compound; symmetry; method; remark; ΔH_f [eV atom⁻¹]
Mg3ZnO4; Pm-3m; revPBE+D3; doubtful: it includes the strain energy of another functional's geometry; -2.33
HfTaSi2; Cmmm; PET-OMAD-S (machine-learned potential); -; -0.40
Sr2ScRuO6; R-3; DFT (PBE); -; -2.50
MgCdCo2O4; R3m; DFT (PBEsol); -; -1.21
ordered Sn0.5Ge0.25Si0.25; Cm; MS2; doubtful: it includes the strain energy of another functional's geometry; 0.22
Cr2Cu9Sb3; Pm; DFT (PBE); -; 0.14
In7GaGeSe7; P3m1; vdW-DF-C09; -; -0.35
SrCaSb4O12; P-31m; DFT (PBE); -; -1.64